{"compound": "N1 V1 Zr4", "space_group": "C2/c, no. 15", "system": "neutral zirconium vacancy", "method": "r²SCAN", "energy to create a vacancy of the most electropositive constituent [eV]": 2.66, "M_tot(with vacancy) − M_tot(pristine) [μB]": 0.12}
{"compound": "Nb1 Os1 Sb1", "space_group": "F-43m, no. 216", "system": "neutral niobium vacancy", "method": "r²SCAN", "energy to create a vacancy of the most electropositive constituent [eV]": 4.16, "M_tot(with vacancy) − M_tot(pristine) [μB]": 1}
{"compound": "tantalum hemicarbide (Ta2C)", "space_group": "Pbcn, no. 60", "system": "neutral tantalum vacancy", "method": "r²SCAN", "energy to create a vacancy of the most electropositive constituent [eV]": 5.20, "M_tot(with vacancy) − M_tot(pristine) [μB]": 0.00}
{"compound": "Zr4TiN", "space_group": "C2/c", "system": "neutral Zr vacancy", "method": "r²SCAN", "energy to create a vacancy of the most electropositive constituent [eV]": 3.19, "M_tot(with vacancy) − M_tot(pristine) [μB]": 1.05}